{"compound": "Cu2TeI6", "space_group": "R-3", "method": "HSE06+D3", "elastic modulus C13 [GPa]": 2.42, "elastic modulus C33 [GPa]": 6.56, "elastic modulus C44 [GPa]": 2.54, "Poisson's ratio νH in the Hill approximation": 0.234}